First-principles data

PtNiGeSi [P21/m] | DFT-r2SCAN | enthalpy of formation -0.49 eV/atom
Al4GeO8 [C2/m, #12] | LAK (remark: doubtful: it includes the strain energy of another functional's geometry) | enthalpy of formation -3.00 eV/atom
C3Si5 [R3m, #160] | MACE-MPA-0 (machine-learned potential) | enthalpy of formation 0.20 eV/atom
SiS2 (silicon disulfide) [Pa-3, #205] | revPBE | enthalpy of formation -0.08 eV/atom; vs experimental value: SiS2 (Ibam): formation enthalpy = -250.6 kJ/mol (298 K)
Sb4Se3Te3 [C2/m, #12] | SCAN (remark: doubtful: it includes the strain energy of another functional's geometry) | enthalpy of formation -0.16 eV/atom
WMoSTe3 [Pm, #6] | DFT-PBEsol (remark: doubtful: it includes the strain energy of another functional's geometry) | enthalpy of formation -0.36 eV/atom
Al5Ga3B2As10 [R3m, #160] | DFT-PBEsol (remark: doubtful: it includes the strain energy of another functional's geometry) | enthalpy of formation -0.05 eV/atom
NbWS4, two-dimensional crystal | PET-OMAD-S (machine-learned potential) | enthalpy of formation -1.02 eV/atom